DFT-PBEsol predicts that K3TiCl6 (space group R-3) has a Voigt–Reuss–Hill shear modulus of 5.87 GPa, a modulus of elasticity (Hill average) of 15.85 GPa, an elastic constant C11 of 31.40 GPa, an elastic constant C12 of 15.84 GPa, an elastic constant C13 of 10.97 GPa and an elastic constant C33 of 22.68 GPa.
DFT-PBEsol predicts that Ag1 Ba4 Cu1 O8 (space group Cmmm, orthorhombic) has a mean density of states in a window of roughly ±0.4 eV centred on EF of 0.641 states/eV per atom and a mixing energy relative to Ba2CuO4 and Ba2AgO4 in the I4/mmm structure of 0.227 meV/atom.
hybrid DFT (HSE06) gives a (010)-oriented film of ordered Ga0.5Al0.5N (thickness: approx. 8 Å) a calculated direct gap Eg,dir of 3.075 eV.
DFT-PBEsol predicts that an As substitutional on Sb (next to 1 Co, 1 Rh and 2 Sb) in Co3 Rh1 Sb12 (space group R-3, rhombohedral) (1/24 substitution) has a substitution energy E_sub of 0.1 eV.